Calculations on the Li_Ga–Zn_Ga center in α-GaN (charge -1, spin 1, about Cs symmetry, nucleus: Ga with 4 N at 1.92 to 1.96 Å, 4.78 Å from the atom with the most spin, mean of 2 alike) with HSE06 (remark: the isotropic part lacks core polarization) yield an isotropic ⁶⁹Ga hyperfine coupling a of -50.6 MHz and an axial ⁶⁹Ga hyperfine coupling b (A∥ = a + 2b) of -0.54 MHz.